NbVCu2Ge4 [P4mm]; TPSS; N(E) within ~0.4 eV of E_F: 0.299 states/eV per atom
Zr3Hf4C7 [R-3m], neutral vacancy on the Zr sublattice (site 1 of 2), 42-atom supercell; r2SCAN+SOC; N(E) within ~0.4 eV of E_F: 0.257 states/eV per atom
Yb3LaS6 [P21/m]; mBEEF; N(E) within ~0.4 eV of E_F: 0.000 states/eV per atom
AlB2-type VB2 [P6/mmm]; WC; N(E) within ~0.4 eV of E_F: 0.401 states/eV per atom